First-principles data

Calculations on Mn2Ni3Ir3 in Pmmm with r2SCAN yield a net magnetization of 0.97 Bohr magnetons per atom.
With r2SCAN, we obtain for La3Zn in P4/mmm a nearest-neighbour bond length d(La–Zn) of 3.24 Å and a nearest-neighbour La–La distance of 3.54 Å.
With r²SCAN+rVV10, we obtain for CsBiN in C2/m, #12 an ε2 at 3 eV excluding the intraband (Drude) term of 7.0 and an ε2 at 5 eV excluding the intraband (Drude) term of 4.6.
Calculations on Al2B12H12 in Fm-3, #202 with r2SCAN yield an electric field gradient asymmetry η at the hydrogen nucleus of 0.04, a modulus of the hydrogen nuclear quadrupole coupling e²Qq/h of 0.134 MHz and a highest-frequency H NQR line of 0.102 MHz.
With r2SCAN, we obtain for Ru2SnGe in P4/mmm a Ru 4d electron count per atom (filled states) of 7.6, an occupied Ru 4d band center relative to the Fermi level of -2.79 eV, a Sn 5s electron count per atom (filled states) of 1.2, an occupied Sn 5s band center relative to the Fermi level of -9.00 eV, a Sn 5p electron count per atom (filled states) of 2.4 and an occupied Sn 5p band center relative to the Fermi level of -5.02 eV.
Calculations on CuIn3 in Pnma with r2SCAN yield a Vzz(Cu) of 0.63 ×10²¹ V/m², an electric field gradient asymmetry η at the copper nucleus of 0.81, a modulus of the copper nuclear quadrupole coupling e²Qq/h of 3.33 MHz and a highest-frequency Cu NQR line of 1.84 MHz.
With r2SCAN, we obtain for HfRh8 in I4/mmm, #139 an unscreened Drude plasma frequency ħω_p of 4.65 eV, a lowest principal unscreened plasma frequency of 4.35 eV, a lowest plasmon energy of 9.96 eV, a −ε1/ε2 at 633 nm of 0.83, a total solar absorptance of an opaque surface of 24 % and a visible transmittance T_vis at a film thickness of 10 nm of 16 %.
Calculations on sodalite-type Li4Al3Ge3O12Br with HSE06 yield a theoretical bandgap of 5.30 eV.
With r2SCAN, we obtain for CaNi2GeN in Cmcm, #63 a local magnetic moment on Ni of 0.24 μB and a local magnetic moment on N of 0.21 μB.
With r2SCAN, we obtain for Pd8Si2Bi in C2/m an unscreened Drude plasma frequency ħω_p of 4.85 eV, a lowest principal unscreened plasma frequency of 4.13 eV, a −ε1/ε2 at 633 nm of 0.26, a total solar absorptance of an opaque surface of 37 %, a visible transmittance T_vis at a film thickness of 10 nm of 27 % and a width of the hyperbolic region of 0.00 eV.
With r2SCAN, we obtain for La3Rh3Ga8 in Immm, #71 a nearest-neighbour bond length d(Rh–Ga) of 2.56 Å, a nearest-neighbour bond length d(La–Rh) of 3.03 Å and a nearest-neighbour bond length d(La–Ga) of 3.14 Å.
With r2SCAN, we obtain for ZrCu4ZnAl2 in R-3m, #166 a width of the hyperbolic region of 0.00 eV and an avg. Im ε_inter for λ from 800 to 2500 nm of 33.